Simulation summary

cubic intermetallic SrPd$_4$Ag (space group F-43m); r2SCAN meta-GGA; field gradient Vzz (Sr): 0.00 ×10²¹ V/m²; field gradient Vzz (Pd): -5.05 ×10²¹ V/m²; field gradient's asymmetry (Pd): 0.00; quadrupole coupling size (Pd): 80.6 MHz; highest NQR line (Pd): 24.2 MHz; field gradient Vzz (Ag): 0.00 ×10²¹ V/m²
tetragonal intermetallic ScPt$_5$Ga (space group P4/mmm); r2SCAN meta-GGA; field gradient Vzz (Sc): -1.04 ×10²¹ V/m²; field gradient's asymmetry (Sc): 0.00; quadrupole coupling size (Sc): 5.53 MHz; highest NQR line (Sc): 1.19 MHz; field gradient Vzz (Ga): 0.33 ×10²¹ V/m²; field gradient's asymmetry (Ga): 0.00